Computed values

Task: estimate the a study of an altermagnet's splitting in HSE06 (with r²SCAN+U+rVV10's k-mesh correction) result for dicalcium ferrite (Ca$_2$Fe$_2$O$_5$) in Pmc2$_1$.
Answer: average altermagnetic spin splitting (HSE06) 0.033 eV